When a BiIn₃S₆(010) slab (space group P2₁/m) (film thickness 5.8 Å) is calculated with DFT-HSE06 (remark: doubtful: it includes the strain energy of another functional's geometry), the specific surface energy is 0.59 J/m2.
We ran DFT-HSE06 on a ScTa₄Fe₅(101) slab (space group P4/mmm) (film thickness 8.9 Å) (remark: doubtful: it includes the strain energy of another functional's geometry) and found that its specific surface energy is 2.57 J/m2.
We ran PET-OMat-S (machine-learned potential) on a Nb₅Te₄(101) slab (space group I4/m) (film thickness 13.7 Å) and found that its specific surface energy is 0.96 J/m2.
We ran DFT (LDA) on a Cr₄Fe(100) slab (space group C2/m) (film thickness 11.5 Å) (remark: doubtful: it includes the strain energy of another functional's geometry) and found that its specific surface energy is 4.18 J/m2.
We ran r2SCAN+SOC on an ordered SnAs₀.₈P₀.₂(110) slab (space group I4/mmm) (film thickness 11.3 Å) (remark: doubtful: it includes the strain energy of another functional's geometry) and found that its specific surface energy is 0.36 J/m2.
When a Ba₂Rh(110) slab (space group P4₂/mnm) (film thickness 10.1 Å) is calculated with MACE-MPA-0 (machine-learned potential), the specific surface energy is 0.25 J/m2.
We ran rev-vdW-DF2 on the (010) surface of Ag2GeS3 (space group Cc) (18.1 Å film) (remark: doubtful: it includes the strain energy of another functional's geometry) and found that its specific surface energy is 0.46 J/m2.
We ran DFT (LDA) on the (10-10) surface of CaAs (space group P-62m) (18.0 Å film) (remark: doubtful: it includes the strain energy of another functional's geometry) and found that its specific surface energy is 0.99 J/m2.